First-principles data

wolframite-type scandium tantalate (space group P2/c), temperature: 300
functional: DFT-PBEsol
lattice thermal conductivity along c at 300 K by the Boltzmann equation in PBEsol: 10.72 W/(m K)